When the etch step (*N)3SiF + HCl(g) → (*N)2SiClF + *NH (HCl breaking the Si-N back bond) on (10$\bar{1}$0) surface of β-Si$_{3}$N$_{4}$ terminated by NH$_{2}$ (4.5 nm⁻²) and NH (4.5 nm⁻²) (supercell cross-section 1.32 nm²) is calculated with r2SCAN+rVV10 (remark: this method missed its lab check on barriers; a higher saddle may lie on the way), the ΔE‡ measured from the separated reactants is 0.84 eV and the reverse activation barrier is 0.39 eV.
We ran r2SCAN on r2SCAN+rVV10 geometries on the reaction Si-Si + NH3 → Si-NH2 + H-Si of one molecule with one Si-Si bond in a-SiOₓ (x = 1.75, Si$_{40}$O$_{70}$ model) (at one 2.37 Å bond selected for low transition-state energy, attacked Si coordinated by 3 O and 1 Si, leaving Si by 3 O and 1 Si, its other bonds at 107°, 110° and 112° to the breaking bond) (remark: barely checked against measurements; the glass is a bond-switching model; probably about 0.2 eV too low, to judge by coupled cluster on molecules) and found that its transition-state energy relative to the gas-phase molecule and pristine glass is 1.58 eV and its ΔE‡ relative to the molecule's lowest minimum beside the bond is 2.02 eV.
We ran RPBE//r2SCAN+rVV10 on the etch step (*O)3Si(OH) + HF(g) + NH3(g) → (*O)2SiF(OH) + *OH + NH3(g) (HF breaking the Si-O back bond, with NH3 as the proton's relay) on amorphous SiO2 with 2.1 OSiMe3 and 2.1 OH per nm² (at the Si that starts bonded to O at 1.60, O at 1.61, O at 1.62 and O at 1.65 Å, whose 1.61 Å bond breaks, 1.45 nm² cell) (remark: r2SCAN+rVV10 missed its lab check on barriers; a lower path may exist; one patch of a glass that a learned potential made; one site of one small amorphous model) and found that its ΔE‡ measured from the separated reactants is 1.08 eV and its E$_{a}$,rev (from adsorbed products) is 0.01 eV.
When the reaction Si-N + HBr → Si-Br + H-N of one molecule with one Si-N bond in amorphous SiOCN network in which 11% of the atoms are hydrogen (simulation cell Si$_{40}$O$_{40}$N$_{18}$C$_{10}$H$_{14}$) (lowest identified by screening such bonds) is calculated with PBE0-D3(BJ) on r2SCAN+rVV10 geometries (remark: barely checked against measurements; the glass is a bond-switching model; probably about 0.2 eV too low, to judge by coupled cluster on molecules; the attacked bond doesn't fully break), the transition-state energy relative to the gas-phase molecule and pristine glass is -0.02 eV.
We ran rev-vdW-DF2 on r2SCAN+rVV10 geometries on the reaction Nb-O + H2 → Nb-H + H-O of one molecule with one Nb-O bond in Nb$_{2}$O$_{5}$ (amorphous) (single typical site: bond length 1.86 Å, Nb under attack with 6 O neighbors, departing O with 2 Nb neighbors and a bond angle of 145°) (remark: barely checked against measurements; a learned potential made the glass; other bonds change too; probably about 0.2 eV too low, to judge by coupled cluster on molecules; the search is unsure in glasses with a metal; reducing the cations instead may be far more favourable; the attacked bond doesn't fully break) and found that its transition-state energy relative to the gas-phase molecule and pristine glass is 1.52 eV and its ΔE‡ relative to the molecule's lowest minimum beside the bond is 1.38 eV.
We ran r2SCAN+rVV10 on the reaction Si-O + HBr → Si-Br + H-O of one molecule with one Si-O bond in Si$_{36}$O$_{75}$H$_{6}$ model of amorphous SiO$_{2}$ with a 1:6 OH-to-Si ratio (single typical site: bond length 1.61 Å, Si under attack with 4 O neighbors, departing O with 2 Si neighbors and a bond angle of 170°) (remark: barely checked against measurements; the glass is a bond-switching model; probably about 0.2 eV too low, to judge by coupled cluster on molecules; the attacked bond doesn't fully break; a higher saddle may lie on the way) and found that its transition-state energy relative to the gas-phase molecule and pristine glass is 1.82 eV and its ΔE‡ relative to the molecule's lowest minimum beside the bond is 2.05 eV.
We ran rev-vdW-DF2 on r2SCAN+rVV10 geometries on the reaction Si-O + NH3 → Si-NH2 + H-O of one molecule with one Si-O bond in HfSiO$_{4}$ (amorphous) (single typical site: bond length 1.62 Å, Si under attack with 4 O neighbors, departing O with 2 Si neighbors and a bond angle of 133°) (remark: barely checked against measurements; a learned potential made the glass; other bonds change too; probably about 0.2 eV too low, to judge by coupled cluster on molecules; the search is unsure in glasses with a metal; a higher saddle may lie on the way; the search may have missed a lower form) and found that its transition-state energy relative to the gas-phase molecule and pristine glass is 0.96 eV.
We ran r2SCAN on r2SCAN+rVV10 geometries on the reaction Si-O + HCl → Si-Cl + H-O of one molecule with one Si-O bond in La$_{2}$Si$_{2}$O$_{7}$ (amorphous) (for cleavage of one typical Si–O bond of length 1.69 Å, Si center bound to 4 O, departing O bound to 2 Si and 1 La, angles at O of 90° and 135° to the bond) (remark: barely checked against measurements; a learned potential made the glass; other bonds change too; probably about 0.2 eV too low, to judge by coupled cluster on molecules; the search is unsure in glasses with a metal; the highest of 3 saddles; leaves out any barrier to the bond's final parting; includes a lasting rearrangement of the glass) and found that its transition-state energy relative to the gas-phase molecule and pristine glass is 3.63 eV.
When the reaction Y-O + NH3 → Y-NH2 + H-O of one molecule with one Y-O bond in amorphous Y2O3 (at one 2.12 Å bond picked for a low transition state, with the attacked Y bonded to 5 O, and the leaving O to 4 Y at angles of 96°, 98° and 160° to the bond) is calculated with rev-vdW-DF2 on r2SCAN+rVV10 geometries (remark: barely checked against measurements; a learned potential made the glass; other bonds change too; probably about 0.2 eV too low, to judge by coupled cluster on molecules; the search is unsure in glasses with a metal; the attacked bond doesn't fully break), the transition-state energy relative to the gas-phase molecule and pristine glass is -0.03 eV.
We ran PBE0-D3(BJ) on r2SCAN+rVV10 geometries on the reaction Ge-S + HCl → Ge-Cl + H-S of one molecule with one Ge-S bond in GeS$_{2}$ (amorphous) (single typical site: bond length 2.21 Å, Ge under attack with 4 S neighbors, departing S with 2 Ge neighbors and a bond angle of 98°) (remark: barely checked against measurements; a learned potential made the glass; probably about 0.2 eV too low, to judge by coupled cluster on molecules; leaves out any barrier to the bond's final parting) and found that its transition-state energy relative to the gas-phase molecule and pristine glass is 1.17 eV and its ΔE‡ relative to the molecule's lowest minimum beside the bond is 1.01 eV.
When the reaction Si-C + HBr → Si-Br + H-C of one molecule with one Si-C bond in a-SiOC (9 at.% C, H-free, Si$_{42}$C$_{10}$O$_{64}$ supercell) (one 1.88 Å bond chosen for a low-energy saddle point, first shell 2 O + 2 C around the attacked Si and 4 Si around the leaving C, whose remaining bonds make angles of 87°, 109° and 139° with that bond) is calculated with r2SCAN+rVV10 (remark: barely checked against measurements; the glass is a bond-switching model; probably about 0.2 eV too low, to judge by coupled cluster on molecules), the transition-state energy relative to the gas-phase molecule and pristine glass is 1.32 eV and the ΔE‡ relative to the molecule's lowest minimum beside the bond is 1.76 eV.
When the reaction O-H* + WF6 → O-WF5* + HF (first ligand exchange) on hydroxylated hexagonal La2O3(0001), with 10.0 OH per nm² (1.20 nm² cell) is calculated with r2SCAN+rVV10 (remark: this method missed its lab check on barriers; a higher saddle may lie on the way; other bonds change too), the apparent barrier referenced to separated reactants is -2.32 eV and the E$_{a}$,rev (from adsorbed products) is 0.80 eV.
We ran rev-vdW-DF2 on r2SCAN+rVV10 geometries on the reaction Si-O + HCl → Si-Cl + H-O of one molecule with one Si-O bond in boron-doped amorphous silica (4 B per 15 Si, Si$_{30}$B$_{8}$O$_{72}$ supercell) (single typical site: bond length 1.62 Å, Si under attack with 4 O neighbors, departing O with 2 Si neighbors and a bond angle of 130°) (remark: barely checked against measurements; the glass is a bond-switching model; probably about 0.2 eV too low, to judge by coupled cluster on molecules; the highest of 2 saddles) and found that its transition-state energy relative to the gas-phase molecule and pristine glass is 1.46 eV and its ΔE‡ relative to the molecule's lowest minimum beside the bond is 0.76 eV.
When the reaction Ge-Se + HBr → Ge-Br + H-Se of one molecule with one Ge-Se bond in GeSe$_{2}$ (amorphous) (attack at the Ge of one GeSe3 unit, 2.65 Å bond taken as typical, leaving Se shared by 3 Ge at 97° and 105° to this bond) is calculated with rev-vdW-DF2 on r2SCAN+rVV10 geometries (remark: barely checked against measurements; a learned potential made the glass; probably about 0.2 eV too low, to judge by coupled cluster on molecules; the attacked bond doesn't fully break), the transition-state energy relative to the gas-phase molecule and pristine glass is 0.86 eV and the ΔE‡ relative to the molecule's lowest minimum beside the bond is 0.88 eV.
We ran RPBE//r2SCAN+rVV10 on the etch step (*NH)2(*O)SiF + HCl(g) → (*NH)(*O)SiClF + *NH2 (HCl breaking the Si-N back bond) on a-Si$_{2}$N$_{2}$O (1.7 NH$_{2}$ nm⁻², 3.4 OH nm⁻², 3.4 NH nm⁻²) (Si site with initial bond lengths Si–F 1.59 Å, Si–O 1.64 Å, Si–N 1.69 and 1.71 Å, 1.71 Å bond cleaved, 1.18 nm² cell) (remark: r2SCAN+rVV10 missed its lab check on barriers; a higher saddle may lie on the way; its edge-sharing tetrahedra may be unusually reactive; one patch of a glass that a learned potential made; one site of one small amorphous model; the saddle covers only a later part of the step; the surface is metastable, as it has a lower form) and found that its ΔE‡ measured from the separated reactants is 0.61 eV.
When the reaction Si-H + H2 → Si-H + H2 of one molecule with one Si-H bond in a-SiCN:H (21 at.% H, Si$_{46}$N$_{32}$C$_{26}$H$_{28}$) (single typical site, bond length 1.49 Å, target Si coordination: 1 H, 1 N, 2 C, leaving H coordination: 1 Si) is calculated with PBE0-D3(BJ) on r2SCAN+rVV10 geometries (remark: barely checked against measurements; the glass is a bond-switching model; other bonds change too; this glass's gap and easiest reactions may be those of defects; probably about 0.2 eV too low, to judge by coupled cluster on molecules), the transition-state energy relative to the gas-phase molecule and pristine glass is 2.51 eV and the ΔE‡ relative to the molecule's lowest minimum beside the bond is 2.45 eV.
When the reaction Si-Si + CH3OH → Si-OCH3 + H-Si of one molecule with one Si-Si bond in a-Si:H (10% H, H$_{12}$Si$_{108}$ cell) (lowest identified by screening such bonds) is calculated with r2SCAN+rVV10 (remark: barely checked against measurements; a learned potential made the glass; some cells of the glass have a lower form; probably about 0.2 eV too low, to judge by coupled cluster on molecules), the transition-state energy relative to the gas-phase molecule and pristine glass is 0.52 eV.
When the reaction Zr-O + NH3 → Zr-NH2 + H-O of one molecule with one Zr-O bond in ZrSiO$_{4}$ (amorphous) (for one 1.98 Å Zr–O bond chosen for its low-energy transition state, attacked Zr coordinated by 6 O, leaving O by 2 Zr, Zr–O–Zr angle 103°) is calculated with rev-vdW-DF2 on r2SCAN+rVV10 geometries (remark: barely checked against measurements; a learned potential made the glass; other bonds change too; probably about 0.2 eV too low, to judge by coupled cluster on molecules; the search is unsure in glasses with a metal; the attacked bond doesn't fully break), the transition-state energy relative to the gas-phase molecule and pristine glass is 0.21 eV and the ΔE‡ relative to the molecule's lowest minimum beside the bond is 1.27 eV.
When the reaction W-O + NH3 → W-NH2 + H-O of one molecule with one W-O bond in WO$_{3}$ (amorphous) (for one 1.94 Å W–O bond chosen for its low-energy transition state, attacked W coordinated by 5 O, leaving O by 2 W, W–O–W angle 105°) is calculated with r2SCAN+rVV10 (remark: barely checked against measurements; a learned potential made the glass; other bonds change too; its cells are open ones, with large voids; probably about 0.2 eV too low, to judge by coupled cluster on molecules; the search is unsure in glasses with a metal; counted from a lower form of the glass), the transition-state energy relative to the gas-phase molecule and pristine glass is -0.68 eV.
We ran r2SCAN on r2SCAN+rVV10 geometries on the reaction B-N + HBr → B-Br + H-N of one molecule with one B-N bond in amorphous SiBCN with 8% H (modelled as Si28B24N54C8H10) (at one 1.44 Å bond picked as typical, with the attacked B bonded to 2 N and 1 C, and the leaving N to 2 B and 1 Si at angles of 98° and 129° to the bond) (remark: barely checked against measurements; the glass is a bond-switching model; this glass's gap and easiest reactions may be those of defects; probably about 0.2 eV too low, to judge by coupled cluster on molecules; the attacked bond doesn't fully break) and found that its transition-state energy relative to the gas-phase molecule and pristine glass is 2.85 eV and its ΔE‡ relative to the molecule's lowest minimum beside the bond is 0.23 eV.
We ran rev-vdW-DF2 on r2SCAN+rVV10 geometries on the reaction Si-Si + CH3OH → Si-OCH3 + H-Si of one molecule with one Si-Si bond in Si$_{40}$C$_{44}$H$_{60}$ model of a-SiC:H at 42 at% H (for one 2.47 Å bond taken as typical, between an attacked Si with 3 C and 1 Si nearest neighbours and a leaving Si with 3 C and 1 Si at 101°, 110° and 119° to the bond) (remark: barely checked against measurements; the glass is a bond-switching model; probably about 0.2 eV too low, to judge by coupled cluster on molecules) and found that its transition-state energy relative to the gas-phase molecule and pristine glass is 2.77 eV and its ΔE‡ relative to the molecule's lowest minimum beside the bond is 0.72 eV.
We ran rev-vdW-DF2 on r2SCAN+rVV10 geometries on the reaction Al-O + NH3 → Al-NH2 + H-O of one molecule with one Al-O bond in LaAlO$_{3}$ (amorphous) (for cleavage of one typical 1.81 Å bond between the Al under attack (bound to 4 O) and the departing O (bound to 2 Al and 2 La, at 94°, 97° and 158° to that bond)) (remark: barely checked against measurements; a learned potential made the glass; other bonds change too; probably about 0.2 eV too low, to judge by coupled cluster on molecules; the search is unsure in glasses with a metal; the attacked bond doesn't fully break) and found that its transition-state energy relative to the gas-phase molecule and pristine glass is 2.27 eV.
We ran r2SCAN on r2SCAN+rVV10 geometries on the reaction Hf-N + H2 → Hf-H + H-N of one molecule with one Hf-N bond in Hf$_{2}$Si$_{2}$O$_{5}$N$_{2}$ (amorphous) (attack at the Hf of one HfO5N3 unit, 2.46 Å bond taken as typical, leaving N attached to 1 Si and 3 Hf at 94°, 94° and 127° to this bond) (remark: barely checked against measurements; a learned potential made the glass; probably about 0.2 eV too low, to judge by coupled cluster on molecules; the search is unsure in glasses with a metal; a higher saddle may lie on the way) and found that its transition-state energy relative to the gas-phase molecule and pristine glass is 2.16 eV and its ΔE‡ relative to the molecule's lowest minimum beside the bond is 1.03 eV.
When the reaction O-H* + Si2Cl6 → O-Si(SiCl3)Cl2* + HCl (first ligand exchange; SiCl3 = trichlorosilyl) on amorphous InGaZnO$_{4}$ with 6.9 OH/nm² (periodic surface cell, 1.16 nm²) is calculated with RPBE//r2SCAN+rVV10 (remark: r2SCAN+rVV10 missed its lab check on barriers; a barrierless path may exist; a higher saddle may lie on the way; a lower path may exist; one patch of a glass that a learned potential made), the apparent barrier referenced to separated reactants is 0.79 eV and the E$_{a}$,rev (from adsorbed products) is 0.61 eV.